Computed values

[HSE06] ordered Ge0.375Si0.625 (space group No. 160), on the lattice of Sn3Si5: calculated smallest direct gap = 0.595 eV
[SevenNet-l3i5 (machine-learned potential)] Mg2SnPF3 (space group No. 123): elastic constant C44 = 18.29 GPa